Calculated properties

Task: estimate the r2SCAN ΔSCF result for a titanium–zinc defect pair (Ti(Al)–Zn(Al)) in aluminum nitride (AlN) (charge 0, atom: N with 1 Ti at 1.87 Å, 2 Al at 1.88 Å and 1 Zn at 2.07 Å, 1.9 Å from the defect) (remark: such values missed their lab check).
Answer: core-level N 1s binding-energy shift (relative to the perfect crystal) -0.04 eV, initial-state part of the N 1s shift (relative to the perfect crystal) 0.41 eV and final-state (screening) part of the N 1s shift (relative to the perfect crystal) -0.45 eV

Q: What does r2SCAN ΔSCF on r2SCAN+rVV10 geometries give for an N atom (in C7H12HfNS; bonded to 2 C and Hf) of the adsorbed product of the step O-Hf(C5H5)(NMe2)2* + H2S → O-Hf(C5H5)(NMe2)(SH)* + HNMe2 (earlier: HfCp(NMe2)3 binds at O-H and loses NMe2 as HNMe2) on OH-terminated α-cristobalite SiO2(101) bearing 4.9 single Si–OH groups per square nanometer (adsorbate coverage of 0.61 per nm²) (remark: not checked against measurements; the product may have lower forms)?
A: The core-level N 1s binding-energy shift (relative to N bonded to 2 C and Hf in gaseous HfCp(NMe2)3, a mean over 3 such atoms) is 0.55 eV, the initial-state part of the N 1s shift (relative to N bonded to 2 C and Hf in gaseous HfCp(NMe2)3, a mean over 3 such atoms) is 1.12 eV and the final-state (screening) part of the N 1s shift (relative to N bonded to 2 C and Hf in gaseous HfCp(NMe2)3, a mean over 3 such atoms) is -0.57 eV.

Task: estimate the HSE06 ΔSCF on r2SCAN+rVV10 geometries result for an N atom (bonded to 2 N, and to Hf of the surface) of intact adsorbed benzotriazole on HfO2(-111) (monoclinic, clean surface) (adsorbate coverage of 0.76 per nm²) (remark: not checked against measurements; at best metastable, as a reacted form is lower; less sure, as electrons probably drifted into a level that the hole pulls down).
Answer: core-level N 1s binding-energy shift (relative to N bonded to 2 N in gaseous benzotriazole) 0.93 eV